{"formula": "MgBeO2 (magnesium beryllium oxide)", "sg": "I-42d", "xc": "r2SCAN, Reuss's bound at 300 K", "bulk modulus (Reuss bound) at room temperature calculated with r²SCAN [GPa]": 155.1}
{"formula": "Cs2 Ga1 O1 Rb1 S2", "sg": "P21/c", "xc": "r²SCAN", "ΔE_f [eV/atom]": -1.5}